{"compound": "diamond cubic Si", "space_group": "Fd-3m", "system": "Ge on Si's site next to interstitial C, charge +1, spin 1/2, about Cs symmetry, nucleus: Si with 1 C at 1.85 Å and 3 Si at 2.34 to 2.45 Å, 1.85 Å from the atom with the most spin", "method": "DD-PBE0 on HSE06 geometries", "remark": "sensitive to the k-mesh; rough, as it's sensitive to the k-mesh; the isotropic part lacks core polarization", "isotropic part of the ²⁹Si hyperfine tensor [MHz]": 23.7, "silicon-29 dipolar hyperfine coupling constant (A∥ − A_iso)/2 [MHz]": 0.65}